DFT results

Compound & Symmetry & Case & Theory & Remark & Result \\
\hline
interstitial Cl in amorphous In-Ga-Zn oxide (In:Ga:Zn = 2:3:1) & - & at a site where it rests at charge -1 as a chloride ion, with Cl bonded to Zn at 2.39 Å, In at 2.92 Å, Fermi level at the conduction band minimum, against ½Cl2 & HISS & a learned potential made the glass; not checked against measurements; one site in one model & defect formation energy E^f[X^q] for q = -1 -1.74 eV \\
the aqueous cleavage of the Si-Si bond of SiH(SiH3)2-SiH3 (a cluster model of silicon) by NH3 & - & 3 further explicit waters, etchant at 1 mol/L, direct path with no adduct & r2SCAN-D4/SMD//B3LYP-D4 & this method missed its lab check & Δ‡G at 25 °C (greatest increase from the reactants or any preceding local minimum) 146.8 kJ mol⁻¹; per-bond log10 TST rate (rate in s⁻¹) for 1 M etchant at T = 25 °C -12.9 \\
non-crystalline In–Ga–Zn oxide with [In]:[Ga]:[Zn] = 1:3:2 & - & Ga atom (neighbours O at 1.86, 1.86 and 1.88 Å; nearest metal Zn at 3.05 Å; 1.71 Å from the defect) with the most spin in its sphere at an O vacancy (charge +1; the missing O was bonded to 1 In, 1 Ga and 1 Zn; nearest metals Ga at 1.7 Å, Zn at 2.0 Å, In at 2.5 Å, Ga at 3.1 Å and In at 3.4 Å) & HSE06 on r2SCAN geometries & a learned potential made the glass; this form is never the stable one in HSE06 & l = 0 component of the spin population in the atom's PAW augmentation sphere 0.081 electrons; p-electron spin moment of the atom within its PAW sphere 0.092 electrons; l = 2 spin population in the atom's PAW augmentation sphere 0.015 electrons \\
zb-Al$_{0.75}$Sc$_{0.25}$N supercell with Zn substituted at 12.5% of the cation positions and 4.17% of the N positions emptied to compensate & - & σ = 0, single SQS configuration, Al$_{30}$Sc$_{12}$Zn$_6$N$_{46}$ & HSE06 on r2SCAN+rVV10 geometries & not checked against measurements & valence band offset relative to the wurtzite phase (anion-aligned) -0.12 eV; conduction-band offset relative to the wurtzite phase, aligned at the anions -0.43 eV \\
Ir(111) surface with a 1/4 ML (2×2) oxygen overlayer in fcc hollow sites & - & surface Ir atom (bonded to O and 9 Ir, and to Ge of the adsorbate; 1.1 Å below the adsorbate-free surface's top heavy atom; one of 2 alike) beside reacted GeH4 (split into GeH2 (on Ir) and 2 × H (on Ir)), surface concentration Γ = 0.98 nm⁻² & RPBE ΔSCF on r2SCAN+rVV10 geometries & its lab check passed, but had no case like this; other products may be lower & E$_B$(Ir 4f7/2) (E$_F$ = 0, calibrated to one experimental line) 60.79 eV; Ir 4f7/2 chemical shift referenced to the substrate's own Ir 4f7/2 line -0.02 eV \\
elementary step SiH$_2$* + * → SiH* + H* on Ru(0001) & - & - & rev-vdW-DF2 & not checked against measurements & energy of reaction with all species adsorbed separately -0.13 eV \\
iridium oxide (IrO$_2$) & P4$_2$/mnm & diffusion of interstitial Ru & r²SCAN & not checked against measurements & migration barrier E$_m$ (∥ [001]) 0.13 eV; E$_m$ (3D) 1.62 eV; dissolution energy of Ru at the rate-limiting saddle point (reference: bulk ruthenium) 4.70 eV \\
clean Pt(111) surface & - & one impact of a neutral 14.3 eV Xe atom, θ$_i$ = 45° from the normal, impact parameters b$_1$ = 1.53 Å and b$_2$ = 1.54 Å (both top-layer Pt), T$_s$ = 0 K, at F$_{max}$ on the projectile & r²SCAN & not checked against measurements; one trajectory, not a mean & potential energy relative to the slab at rest and the projectile at infinity 4.57 eV \\
Y-Mg-Tl compound YMgTl & P$\bar{6}$2m & r2SCAN lattice parameters and atomic positions & LAK & - & G/A (ballistic) across (0001) 0.101 ×10¹⁵ S/m²; G/A (ballistic) across (10$\bar{1}$0) 0.0501 ×10¹⁵ S/m²; G/A (ballistic) across (11$\bar{2}$0) 0.0490 ×10¹⁵ S/m²; G/A (ballistic) across (10$\bar{1}$1) 0.0897 ×10¹⁵ S/m² \\
freestanding HfO$_2$ membrane with (001) faces and 6 cation layers, derived from the monoclinic P21/c polymorph & - & HF coverage of 1 per 26 Å² on each side & LDA on r2SCAN+rVV10 geometries & not checked against measurements & surface energy γ (mean of both faces, relative to the crystal and free HF at 0 K) 0.2 J/m^2; total energy referenced to the bulk monoclinic (P21/c) crystal and isolated HF molecules at T = 0 K 50.8 meV per cation; energy of adsorption on the initially bare film, per HF (negative when energetically favoured) -2.967 eV \\
V_O defect in amorphous In-Zn oxide, In/Zn = 1/2 & - & realization no. 6 of the 156-atom cell & r²SCAN & a learned potential made the glass; not checked against measurements & mean energy over all O sites relative to the most stable form found, charge +2, each only locally relaxed 1.28 eV; σ$_E$ over all O sites (q = +2, each only locally relaxed) 0.52 eV \\
amorphous In2O3 & - & In atom (bonded to 5 O; 3.74 Å from the defect) at an O vacancy holding one H (charge +1; as H on metal; the missing O was bonded to 3 In; nearest metals In at 1.9 Å, In at 2.3 Å, In at 2.4 Å, In at 3.4 Å and In at 4.0 Å) & r²SCAN & not checked against measurements; a learned potential made the glass; without the cell's charged background, about 0.2 eV higher per unit of positive charge; with the core hole its sign may differ & ΔE$_B$(In 1s, initial state) with respect to the pristine-film In average -0.06 eV; initial-state contribution to the In 1s binding energy shift, referenced to the same atom with no defect present 0.17 eV \\
amorphous InGaZnO$_4$ (a-InGaZnO$_4$) & - & O atom (bonded to 1 In, 1 Ga and 2 Zn; 3.27 Å from the defect) at interstitial H (charge -1; as H on metal; nearest metals Zn at 1.6 Å, Ga at 1.9 Å, Zn at 2.7 Å, Zn at 3.0 Å and Zn at 3.6 Å) & r²SCAN & such values missed their lab check; a learned potential made the glass; usually not the lowest form at this charge & C_Q(¹⁷O) -2.88 MHz; asymmetry η$_Q$ of the quadrupole coupling tensor 0.77 \\
the gas-phase dissociation Mo(CO)6 → Mo(CO)5 + CO & - & - & ωB97M-V//ωB97X-D3(BJ) & not checked against measurements & bond strength (BDE, 0 K) 1.57 eV \\
amorphous Ga-Zn oxide (Ga:Zn = 5:1) & - & O atom (bonded to 3 Ga at 1.88 to 1.99 Å), defect-free, quenched sample 2 & r²SCAN & such values missed their lab check; a learned potential made the glass & C_Q(¹⁷O) 4.80 MHz; asymmetry η$_Q$ of the quadrupole coupling tensor 0.17 \\
MoOI$_3$* → MoI$_3$* + O* on the Si-terminated Mo$_3$Si(110) surface & - & - & harmonic transition-state theory on rev-vdW-DF2 & this method missed its lab check on barriers & log10 of the forward rate coefficient in s⁻¹ at 200 °C 5.4; log10 of the forward rate coefficient in s⁻¹ at 300 °C 6.8; log10 of the forward rate coefficient in s⁻¹ at 400 °C 7.8; log10 of the reverse rate coefficient in s⁻¹ per surface site at 300 °C, for unit coverages of the reacting species 5.3 \\
gaseous LaCl2(SH)⁻ & - & doublet, anion of: dichloro(sulfanyl)lanthanum & ωB97X-D3(BJ) & - & ZPE 0.262 eV; minimum harmonic frequency ω$_{min}$ 38 cm^-1; maximum harmonic wavenumber ν̃_max 2715 cm^-1 \\
Sr-doped monoclinic Hf$_{0.5}$Zr$_{0.5}$O$_2$ (P21/c) with Sr on 6.25% of cation sites and charge-compensating vacancies on 3.12% of O sites & - & film constrained in plane to the (001) net of the polar phase, biaxially strained by -2%, own lowest-energy orientation, alloy modeled by one Hf$_{15}$Zr$_{15}$Sr$_2$O$_{62}$ SQS & r2SCAN+rVV10 & - & CN_eff(Sr) 5.3; mean Sr bond length 2.403 Å; CN_eff(Hf) 6.5; mean Hf bond length 2.105 Å; CN_eff(Zr) 6.4; mean Zr bond length 2.117 Å \\
rutile TiO$_2$ & - & Zn substitutional on Ti, charge state -2 & r²SCAN & such values missed their lab check, which had only other elements & ΔE$_B$(Ti 2p) relative to the perfect crystal (initial state, mean of 2 atoms 2.9 Å from the defect centre) -0.19 eV; ΔE$_B$(Ti 2p) relative to the perfect crystal (initial state, mean of 3 atoms 3.5 Å from the defect centre) -0.16 eV \\
elementary step CH$_3$NH$_2$* → CH$_2$NH$_2$* + H* on β-Mo$_2$N(001) (Mo/N termination) & - & - & rev-vdW-DF2 & this method missed its lab check & activation energy (E$_a$) relative to the adsorbed reactant state 0.83 eV; saddle-point energy with respect to the gaseous reactant -0.65 eV \\
amorphous SiO$_2$ surface with an OH density of 4.1 nm⁻² & - & reaction O-[C4H12NSi]* + MoOCl4 → O-MoCl4(O[C4H12NSi])* at a full inhibitor layer of bis(dimethylamino)dimethylsilane (bound by SiMe2(NMe2)2 + H* → SiC4H12N* + C2H7N; 2.1 per nm²), 1.45 nm² slab cell, gas phase at 10 Pa & transition-state theory on r2SCAN+rVV10 & not checked against measurements; one patch of a glass that a learned potential made; the adsorbed precursor is ionized, so this holds only at about one per cell; the slab has a lower form; with estimated vibrations & log10(A / s⁻¹) for the reaction from the adsorbed state at 400 °C 11.8; common logarithm of the forward reaction rate coefficient (per second, from the adsorbed state) at 400 °C -3.1 \\
polar orthorhombic (Pca21) HfO2 with W on 12.5% of the cation sites and compensating vacancies on 6.25% of the cation sites & - & stress-free, one quasi-random Hf26W4O64 cell, uniform polarization reversal with the polar and spacer layers swapping roles & LDA & not checked against measurements & ferroelectric switching energy barrier 77.8 meV per formula unit; energy of the switched state referenced to the as-built state, dopants staying on the same sites -1.3 meV per formula unit; half of the polarisation reversal 2P_s along the c-axis 52.4 μC/cm2 \\
aqueous [Ti(C2H4NO2)(OH)3(H2O)] & - & distorted octahedral, singlet, ligand bound by 1 O on N and 1 carbonyl O, protonated at amide N; ligand, in any protonation state: acetohydroxamate & B3LYP-D4/C-PCM with no outer waters & - & highest ν$_{harm}$ 3830 cm^-1 \\
monolayer α-In$_2$Se$_3$ (tetrahedral side down) sliding over monolayer α-In$_2$Se$_3$ (tetrahedral side up) from the AcBbA BcCaB to the AcBbA CaAbC configuration & - & +1% in-plane biaxial strain, sites labeled bottom to top, uppercase for anions and lowercase for cations & LDA & not checked against measurements; a layer's own planes slip at some shifts, so it may keep its form only by symmetry & lattice parameter fixed to that of the isolated monolayer at the same strain 4.021 Å; Δ(V$_{vac}$,top − V$_{vac}$,bottom) 15.4 mV; out-of-plane 2D switchable polarisation (magnitude of ΔP$_z$/2) 0.068 pC/m; critical shear stress for interlayer sliding 368 MPa \\
isolated I⁰–Re⁰ atom pair & - & for the lowest-energy unrestricted determinant found & scalar-relativistic LDA & unlike r2SCAN's & 2M_S at R = 0.6 Å 2; 2M_S at R = 2.4 Å 4 \\
gaseous IrS2⁻ & - & singlet, anion of: iridium disulfide & B2GP-PLYP-D3(BJ)//ωB97X-D3(BJ) & - & singlet–triplet splitting ΔE$_{ST}$ (triplet minus singlet, no ZPE) 0.78 eV \\
the gas-phase ion-pair formation e⁻ + RuHF3 → RuHF2⁺ + F⁻ + e⁻ & - & - & r2SCAN-D4//ωB97X-D3(BJ) & not checked against measurements; a ground state's spin is unsure & thermodynamic threshold energy at 0 K 10.35 eV \\
pristine C54 TiSi$_2$(001) & - & C atom (bonded to 3 H and N; one of 8 alike) of intact adsorbed Hf(NMe2)4, surface concentration Γ = 0.64 nm⁻² & RPBE ΔSCF on r2SCAN+rVV10 geometries & not checked against measurements; the thin slab distorts; the surface is metastable, as it has a lower form & binding-energy shift ΔE$_B$ of the C 1s level from that of C bound to 3 H and N in gaseous Hf[N(CH3)2]4 after addition of the adsorbate-free surface's work function φ -1.60 eV \\
Ag atom dissolved interstitially in amorphous SiO$_2$ & - & lowest-energy site per supercell, averaged over supercells & r2SCAN+rVV10 on r2SCAN geometries & not checked against measurements; a learned potential made the glass & (+/0) thermodynamic transition level above the valence band edge 4.18 eV; (0/-) thermodynamic transition level above the valence band edge 4.92 eV \\
antimony in place of an tantalum atom in amorphous Ta$_{36}$Si$_{14}$N$_{50}$ & - & arithmetic mean over sites & r²SCAN & a learned potential made the glass & QTAIM charge of Sb 1.00 e; volume of the Bader basin of Sb 16.1 Å^3; on-site magnetic moment of Sb 0.0 Bohr magnetons; NN distance around Sb 2.11 Å \\
Y-Au-Sn compound YAuSn & P6$_3$mc & r2SCAN lattice parameters and atomic positions & HSE06 + Boltzmann transport with a constant mean free path & the same calculation in r2SCAN missed its lab check; the mean Hall coefficient's sign depends on the scattering that is assumed & ordinary Hall coefficient for B ∥ a and ω$_{cτ}$ ≪ 1 at 295 K (R$_H$ < 0 for electrons) -66.8 ×10⁻¹⁰ m³/C; initial slope dρ_H/dB of the ordinary Hall resistivity at 295 K for B ∥ c (negative if electron-like) 26.9 ×10⁻¹⁰ m³/C; orientationally averaged weak-field ordinary Hall coefficient at 295 K -35.6 ×10⁻¹⁰ m³/C \\
gas-phase DEA reaction RhH(CO)$_4$ + e⁻ → Rh(CO)$_4$ + H⁻ & - & - & B2GP-PLYP-D3(BJ)//ωB97X-D3(BJ) & not checked against measurements & thermodynamic threshold energy at 0 K 2.35 eV \\